First-principles data

With r²SCAN+U, we obtain for monoclinic CoCrO(PO4) in C2/m, #12 a calculated density of 3.87 g/cc and an energy above the convex hull of competing phases of 54 meV atom⁻¹.
With r²SCAN, we obtain for rhombohedral Ba3EuO3Cl3 in R3, #146 a calculated density of 4.65 g/cc, an energy above the convex hull of competing phases of 153 meV atom⁻¹ and a crystal binding energy relative to isolated atoms of 4.91 eV/atom.
With r²SCAN+rVV10, we obtain for rhombohedral BaHgS2 in R-3m, #166 a calculated density of 4.37 g/cc, an energy above the convex hull of competing phases of 134 meV atom⁻¹ and a crystal binding energy relative to isolated atoms of 3.55 eV/atom. As measured, BaHgS2 (Pmc21) has a density of 5.92 g/cm³ (measured density).
Calculations on hexagonal LaMgRh3Ga in P-6m2, #187 with r²SCAN yield a calculated density of 8.35 g/cc, a crystal binding energy relative to isolated atoms of 4.78 eV/atom and a DOS at the Fermi level of 0.532 per eV per atom.
Calculations on triclinic Co4O5 in P-1, #2 with r²SCAN+U+rVV10 yield a calculated density of 5.38 g/cc and an energy above the convex hull of competing phases of 209 meV atom⁻¹.
Calculations on trigonal BaHgPb in P3m1, #156 with r²SCAN yield a calculated density of 8.47 g/cc, an energy above the convex hull of competing phases of 19 meV atom⁻¹, a crystal binding energy relative to isolated atoms of 2.40 eV/atom and a DOS at the Fermi level of 0.22 per eV per atom.
With GGA-PBE, we obtain for tetragonal ThSb2 in P4/nmm, #129 a calculated density of 8.83 g/cc, an energy above the convex hull of competing phases of -54 meV atom⁻¹, a crystal binding energy relative to isolated atoms of 4.67 eV/atom and a DOS at the Fermi level of 0.40 per eV per atom.
With r²SCAN+rVV10, we obtain for triclinic Mn4F13 in P1, #1 a calculated density of 3.90 g/cc and a crystal binding energy relative to isolated atoms of 4.26 eV/atom.
Calculations on triclinic Rb4Cr3Cl10 in P-1, #2 with r²SCAN+U+rVV10 yield a calculated density of 3.08 g/cc and an energy above the convex hull of competing phases of 27 meV atom⁻¹.
With r²SCAN, we obtain for Fe4GeN5 in I-4 a calculated density of 5.46 g/cc, an energy above the convex hull of competing phases of 15 meV atom⁻¹ and a crystal binding energy relative to isolated atoms of 4.78 eV/atom.
With r²SCAN+U, we obtain for monoclinic Li2CoTcO4 in C2, #5 a calculated density of 5.25 g/cc and an energy above the convex hull of competing phases of 18 meV atom⁻¹.
Calculations on monoclinic K2AgF4 in P21/c, #14 with r²SCAN yield a calculated density of 3.59 g/cc, an energy above the convex hull of competing phases of -10 meV atom⁻¹ and a crystal binding energy relative to isolated atoms of 3.46 eV/atom.
Calculations on orthorhombic Rb2TcNCl5 in Pnma, #62 with r²SCAN+rVV10 yield a calculated density of 3.30 g/cc, an energy above the convex hull of competing phases of 127 meV atom⁻¹ and a crystal binding energy relative to isolated atoms of 3.64 eV/atom.
Calculations on Sr2TlN in P63/mmc with r²SCAN+rVV10 yield a calculated density of 6.10 g/cc and a crystal binding energy relative to isolated atoms of 3.37 eV/atom.
Calculations on monoclinic Y2MgGeO6 in P21/c, #14 with GGA-PBE yield a calculated density of 5.46 g/cc, an energy above the convex hull of competing phases of 22 meV atom⁻¹ and a crystal binding energy relative to isolated atoms of 6.08 eV/atom.
Calculations on tetragonal Cs2CuFeCl6 in I4/mmm, #139 with r²SCAN+U+rVV10 yield a calculated density of 4.01 g/cc and an energy above the convex hull of competing phases of 39 meV atom⁻¹.
Calculations on rhombohedral Y2GeI2 in R-3m, #166 with GGA-PBE yield a calculated density of 4.65 g/cc, an energy above the convex hull of competing phases of -47 meV atom⁻¹ and a crystal binding energy relative to isolated atoms of 4.21 eV/atom.
Calculations on orthorhombic RhVO4 in Cmm2, #35 with r²SCAN yield a calculated density of 5.90 g/cc, a crystal binding energy relative to isolated atoms of 5.41 eV/atom and a DOS at the Fermi level of 0.112 per eV per atom.
With r²SCAN+D4, we obtain for PtSeS in P3m1 a calculated density of 8.43 g/cc and an energy above the convex hull of competing phases of 11 meV atom⁻¹.
With r²SCAN, we obtain for tetragonal BaGd2PtO5 in P4/mbm, #127 a calculated density of 9.31 g/cc, an energy above the convex hull of competing phases of -16 meV atom⁻¹ and a crystal binding energy relative to isolated atoms of 6.23 eV/atom.
Calculations on monoclinic CrOF in P21/c, #14 with r²SCAN+U yield a calculated density of 4.57 g/cc.
Calculations on Ag(IO3)2 in P21/c with r²SCAN+rVV10 yield a calculated density of 4.84 g/cc, an energy above the convex hull of competing phases of 79 meV atom⁻¹ and a crystal binding energy relative to isolated atoms of 2.82 eV/atom.
With GGA-PBE, we obtain for triclinic CrSCl in P1, #1 a calculated density of 3.23 g/cc, an energy above the convex hull of competing phases of 36 meV atom⁻¹ and a crystal binding energy relative to isolated atoms of 3.77 eV/atom.
Calculations on hexagonal TlVI3 in P63/mmc, #194 with r²SCAN+rVV10 yield a calculated density of 6.04 g/cc, an energy above the convex hull of competing phases of 54 meV atom⁻¹ and a crystal binding energy relative to isolated atoms of 3.08 eV/atom.
With r²SCAN, we obtain for cubic Ag3TaS4 in I-43m, #217 a calculated density of 6.63 g/cc, an energy above the convex hull of competing phases of 128 meV atom⁻¹ and a crystal binding energy relative to isolated atoms of 4.00 eV/atom.
With r²SCAN, we obtain for Ti2NiP2 in P21/m a calculated density of 5.22 g/cc, an energy above the convex hull of competing phases of 53 meV atom⁻¹, a crystal binding energy relative to isolated atoms of 5.31 eV/atom and a DOS at the Fermi level of 0.60 per eV per atom.
Calculations on ilmenite-type ZnSiO3 in R-3 with r²SCAN yield a calculated density of 5.24 g/cc, an energy above the convex hull of competing phases of 115 meV atom⁻¹ and a crystal binding energy relative to isolated atoms of 5.31 eV/atom. In the lab, it shows a density of 5.253 g/cm³ (ilmenite, X-ray density, powder X-ray diffraction).
Calculations on tetragonal Na2HgBi in P4/mmm, #123 with r²SCAN yield a calculated density of 7.25 g/cc, an energy above the convex hull of competing phases of 86 meV atom⁻¹, a crystal binding energy relative to isolated atoms of 1.51 eV/atom and a DOS at the Fermi level of 0.35 per eV per atom.
With r²SCAN, we obtain for SrSnN2 in I-42d a calculated density of 5.72 g/cc, an energy above the convex hull of competing phases of -32 meV atom⁻¹ and a crystal binding energy relative to isolated atoms of 4.15 eV/atom.
Calculations on hexagonal MnIr2B3 in P-62m, #189 with r²SCAN yield a calculated density of 13.24 g/cc, an energy above the convex hull of competing phases of 135 meV atom⁻¹, a crystal binding energy relative to isolated atoms of 6.20 eV/atom and a DOS at the Fermi level of 0.27 per eV per atom.
With r²SCAN+rVV10, we obtain for tetragonal Tl4TeO5 in P41, #76 a calculated density of 9.43 g/cc and a crystal binding energy relative to isolated atoms of 3.60 eV/atom.
With r²SCAN, we obtain for triclinic AcBC2N2 in P-1, #2 a calculated density of 5.22 g/cc, an energy above the convex hull of competing phases of 498 meV atom⁻¹ and a crystal binding energy relative to isolated atoms of 6.25 eV/atom.